DFT results

Fe12GaSn (P2/m) / r2SCAN meta-GGA / magnetic moment: 2.20 μ_B/atom
Ag2In2Te3S (C2) / r2SCAN meta-GGA / crystallographic density Dx: 5.687 g cm⁻³ / nearest-neighbor distance averaged over all atoms: 2.632 Å / a-axis lattice constant: 13.85 Å / lattice parameter b: 6.393 Å / c-axis length: 6.320 Å / conventional unit cell angle β: 116.1 degrees
HfZr2NbN4 (R-3m), C substituting for N (C_N) (next to 3 Hf and 3 Zr), dopant: C, 6.25% / HSE06 hybrid DFT / near-Fermi-level density of states (DOS, window half-width ≈ 0.4 eV): 0.242 states/eV per atom
Hf3Ti2W (Cmmm) / DFT (PBEsol) (remark: doubtful: the cell and its end members may not have kept one structure) / Ti5W–Hf5W mixing energy (Cmmm endmembers as reference): 39.78 meV/atom